Within HSE06, C<sub>2</sub>H<sub>6</sub>B<sub>2</sub>F<sub>2</sub> (No. 2) is found to have a theoretical E<sub>g</sub> (direct) of 4.70 eV. CsKSn<sub>2</sub>O<sub>3</sub> (No. 166) was studied in r²SCAN+rVV10, where its theoretical E<sub>g</sub> (direct) equals 1.32 eV.